When CsCl-type CuZr is calculated with EAM (force field), the V/N is 16.2 Å³ per atom.

When W3ReS4Se4 (P3m1) is calculated with r2SCAN+D3(BJ), the V/N is 19.1 Å³ per atom.

We ran GGA-PBE on GaBiO4 (P3121) and found that its V/N is 16.9 Å³ per atom.

When AuCuSn8 (C222) (under uniaxial strain of +2% in the [100] direction) is calculated with GGA-PBEsol, the V/N is 24.3 Å³ per atom.

When zinc-blende GeC (F-43m) (-2% isotropic strain within the (001) plane) is calculated with GFN1-xTB (tight binding), the V/N is 12.1 Å³ per atom.

We ran GGA-PBE on CoWP (Pnma) (+1% isotropic strain within the (001) plane) and found that its V/N is 12.4 Å³ per atom.

When PtCu6 (R-3m) is calculated with r²SCAN, the V/N is 12.3 Å³ per atom.

We ran DFT-LDA on HfSnO4 (Cmmm) and found that its V/N is 12.0 Å³ per atom.

We ran GGA-PBEsol on InGa2N3 (Cmc21) and found that its V/N is 12.6 Å³ per atom.

When GeSi3O8 (Pmmm) is calculated with SevenNet-l3i5 (machine-learned potential), the V/N is 8.4 Å³ per atom.

We ran PBE+D3(BJ) on WMoSTe2Se (Pmn21) (+3.6% isotropic strain within the (010) plane) and found that its V/N is 22.5 Å³ per atom.

When Si2CGe (Pmn21) (+1.5% isotropic strain within the (001) plane) is calculated with TPSS, the V/N is 15.2 Å³ per atom.

We ran GGA-PBE on Li4Cu2GeSb (P-4m2) (+3.6% isotropic strain within the (100) plane) and found that its V/N is 15.4 Å³ per atom.

When Sc2Ag5Al (R-3m) is calculated with MACE-MPA-0 (machine-learned potential), the V/N is 18.5 Å³ per atom.

We ran GGA-PBEsol on Cs4H4Se3SO16 (P1) and found that its V/N is 17.2 Å³ per atom.

We ran GGA-PBE on RhPd6Ni2Cu19 (P4mm) and found that its V/N is 12.8 Å³ per atom.